At the DFT-r2SCAN level, LuFeSi2 [Cmcm] shows a maximum local magnetic moment of 2.55 Bohr magnetons, a μ_0M_s of 0.00 T, an absolute DOS spin polarization at E<sub>F</sub> of 0.00 % and a lowest energy among non-FM spin configurations, referenced to FM of -10 meV per magnetic atom.
At the DFT-r2SCAN level, Co<sub>8</sub>Th<sub>3</sub>La [P-4m2] shows a computed band gap of 0.00 eV.
According to DFT-r2SCAN, CaBi2SiO6 [P21/c] has a ρ<sub>calc</sub> of 6.49 g/cm^3, an E<sub>compound</sub> − E<sub>competing</sub> phases of 39 meV/atom and a cohesive energy of 5.09 eV atom⁻¹.
At the r²SCAN+U level, VMg<sub>5</sub>O<sub>6</sub> [C2/m] shows a heat of formation of -2.88 eV atom⁻¹.
According to r²SCAN+U, NiY<sub>2</sub>SrO<sub>5</sub> [P4/mbm] has a heat of formation of -3.10 eV atom⁻¹.
At the DFT-HSE06 level, Sn<sub>2</sub>YbPb<sub>3</sub>S<sub>8</sub> [P1] shows a computed smallest direct gap of 1.31 eV.
According to r²SCAN+rVV10, AsSe<sub>2</sub> [C2] has a computed band gap of 1.17 eV.
According to r²SCAN+rVV10, TaCrScO<sub>7</sub> [P1] has a heat of formation of -2.78 eV atom⁻¹.